First-principles data

r²SCAN predicts that LaPtBi in P6_3mc, no. 186 has a lattice parameter along the a axis of 4.712 angstrom and a unit-cell edge length c of 8.298 angstrom. r²SCAN predicts that a Pb substitutional on Li (Pb_Li) in trirutile-type Li2GeF6 (1/8 substitution) has a lattice parameter along the a axis of 4.805 angstrom, a unit-cell edge length c of 9.326 angstrom, a mean dopant-site bond length (CN = 6) of 2.469 angstrom and an atomic volume change ΔΩ/Ω_0 of 17.61 %.